First-principles data

compound	symmetry	system	theory	result
MnZn	Pm-3m, No. 221	-	WC	heat of formation 0.09 eV atom⁻¹
KNbO3	Pm-3m, No. 221	under uniaxial strain of +2.4% in the [111] direction, other dimensions fixed	DFT-LDA	E(ε) − E(0) 7.268 meV atom⁻¹; uniaxial stress σ (positive in tension) 7.659 GPa